Simulation summary

MnCr2Se3S (Cm, no. 8) by DFT-r2SCAN => first-order pressure coefficient of the electronic gap -7.4 meV/GPa, computed dE_g/d ln V 0.47 eV, computed rate of change of the minimum vertical gap with the natural logarithm of volume 0.73 eV, d(log moment)/d(log volume) 0.35, K 63.1 GPa
K2PtI6 (dipotassium hexaiodoplatinate) (P4/mnc, no. 128) by r2SCAN+rVV10 => first-order pressure coefficient of the electronic gap -62.9 meV/GPa, computed dE_g/d ln V 1.06 eV, computed rate of change of the minimum vertical gap with the natural logarithm of volume 1.08 eV, K 16.8 GPa
Sr6NbO8 (Fm-3m, no. 225) by DFT-r2SCAN => first-order pressure coefficient of the electronic gap -15.2 meV/GPa, computed dE_g/d ln V 1.43 eV, computed rate of change of the minimum vertical gap with the natural logarithm of volume 0.81 eV, d(log moment)/d(log volume) 0.18, K 93.7 GPa
FeCr(PO4)2 (R3) by r2SCAN+U => first-order pressure coefficient of the electronic gap 38.1 meV/GPa, computed dE_g/d ln V -6.07 eV, d(log moment)/d(log volume) 0.15, K 159 GPa
RbVO3 (rubidium metavanadate) (Pbcm, no. 57) by DFT-r2SCAN => first-order pressure coefficient of the electronic gap 13.8 meV/GPa, computed dE_g/d ln V -0.39 eV, computed rate of change of the minimum vertical gap with the natural logarithm of volume -0.43 eV, K 28.2 GPa; vs experiment: bulk modulus 42.9 GPa (single crystal, linear P-V fit, diamond-anvil single-crystal XRD)
Rb2ZnSi2O6 (C2221) by DFT-r2SCAN => first-order pressure coefficient of the electronic gap 90.1 meV/GPa, computed dE_g/d ln V -4.93 eV, computed rate of change of the minimum vertical gap with the natural logarithm of volume -4.24 eV, K 54.7 GPa
SbS8Cl3 (P-1, no. 2) by r2SCAN+rVV10 => first-order pressure coefficient of the electronic gap -217 meV/GPa, computed dE_g/d ln V 2.26 eV, computed rate of change of the minimum vertical gap with the natural logarithm of volume 1.94 eV, K 10.4 GPa
wolframite-type magnesium molybdate by DFT-r2SCAN => first-order pressure coefficient of the electronic gap 2.8 meV/GPa, computed dE_g/d ln V -0.40 eV, computed rate of change of the minimum vertical gap with the natural logarithm of volume -0.80 eV, K 141 GPa
C7H7KO6S (P-1, no. 2) by r2SCAN+rVV10 => first-order pressure coefficient of the electronic gap -30.6 meV/GPa, computed dE_g/d ln V 0.51 eV, computed rate of change of the minimum vertical gap with the natural logarithm of volume 0.51 eV, K 16.7 GPa
C5H6N2O5 (P-1) by r2SCAN+rVV10 => first-order pressure coefficient of the electronic gap -128 meV/GPa, computed dE_g/d ln V 1.94 eV, computed rate of change of the minimum vertical gap with the natural logarithm of volume 1.14 eV, K 15.2 GPa
La2AlN3 (C2/c, no. 15) by DFT-r2SCAN => first-order pressure coefficient of the electronic gap -1.4 meV/GPa, computed dE_g/d ln V 0.18 eV, computed rate of change of the minimum vertical gap with the natural logarithm of volume 0.16 eV, K 131 GPa
MnFeV4O12 (C2) by r2SCAN+U => first-order pressure coefficient of the electronic gap -37.2 meV/GPa, computed dE_g/d ln V 2.14 eV, computed rate of change of the minimum vertical gap with the natural logarithm of volume 1.39 eV, d(log moment)/d(log volume) -0.07, K 57.6 GPa
Cs3FeBr5 (I4/mcm, no. 140) by r2SCAN+U+rVV10 => first-order pressure coefficient of the electronic gap -56.0 meV/GPa, computed dE_g/d ln V 0.78 eV, computed rate of change of the minimum vertical gap with the natural logarithm of volume 0.75 eV, d(log moment)/d(log volume) 0.00, K 14.0 GPa
NbSbO5 (C2/c) by DFT-r2SCAN => first-order pressure coefficient of the electronic gap 37.4 meV/GPa, computed dE_g/d ln V -7.48 eV, computed rate of change of the minimum vertical gap with the natural logarithm of volume -5.41 eV, K 200 GPa
zinc-blende CdSe (F-43m) by r2SCAN+rVV10 => first-order pressure coefficient of the electronic gap 40.1 meV/GPa, computed dE_g/d ln V -2.17 eV, computed rate of change of the minimum vertical gap with the natural logarithm of volume -2.17 eV, K 54.1 GPa; vs experiment: pressure slope of the gap 58 meV/GPa (zincblende); CdSe (P63mc): bulk modulus 53 GPa
Ag2InAlSe4 (I-4, no. 82) by r2SCAN+rVV10 => first-order pressure coefficient of the electronic gap 39.2 meV/GPa, computed dE_g/d ln V -2.26 eV, computed rate of change of the minimum vertical gap with the natural logarithm of volume -2.26 eV, K 57.6 GPa
Y4Ti3O12 (P-1) by DFT-r2SCAN => first-order pressure coefficient of the electronic gap -5.0 meV/GPa, computed dE_g/d ln V 0.68 eV, computed rate of change of the minimum vertical gap with the natural logarithm of volume 0.09 eV, K 138 GPa
alpha-silver antimony disulfide (C2/c, no. 15) by DFT-r2SCAN => first-order pressure coefficient of the electronic gap -88.2 meV/GPa, computed dE_g/d ln V 2.05 eV, computed rate of change of the minimum vertical gap with the natural logarithm of volume 2.03 eV, K 23.2 GPa
Sc(OH)3 (R-3) by DFT-r2SCAN => first-order pressure coefficient of the electronic gap 28.2 meV/GPa, computed dE_g/d ln V -2.18 eV, computed rate of change of the minimum vertical gap with the natural logarithm of volume -1.01 eV, K 77.2 GPa
PbBAsO5 (P3_1, no. 144) by DFT-r2SCAN => first-order pressure coefficient of the electronic gap 6.7 meV/GPa, computed dE_g/d ln V -0.60 eV, K 89.5 GPa
SrAg2P4O12 (P4/nbm) by DFT-r2SCAN => first-order pressure coefficient of the electronic gap -10.0 meV/GPa, computed dE_g/d ln V 0.77 eV, computed rate of change of the minimum vertical gap with the natural logarithm of volume 0.87 eV, K 76.7 GPa
Li2BeI4 (I-42m) by r2SCAN+rVV10 => first-order pressure coefficient of the electronic gap -127 meV/GPa, computed dE_g/d ln V 1.67 eV, computed rate of change of the minimum vertical gap with the natural logarithm of volume 1.84 eV, K 13.1 GPa
YBi(AsO4)2 (I-4m2) by DFT-r2SCAN => first-order pressure coefficient of the electronic gap -0.4 meV/GPa, computed dE_g/d ln V 0.05 eV, computed rate of change of the minimum vertical gap with the natural logarithm of volume 0.05 eV, K 127 GPa
27R-carborundum by DFT-r2SCAN => first-order pressure coefficient of the electronic gap 1.0 meV/GPa, computed dE_g/d ln V -0.22 eV, computed rate of change of the minimum vertical gap with the natural logarithm of volume -0.49 eV, K 228 GPa; vs experiment: SiC (3C, F-43m): pressure slope of the gap -3.4 meV/GPa (from re-analysis of measured pressure data), bulk modulus 227 GPa (Raman)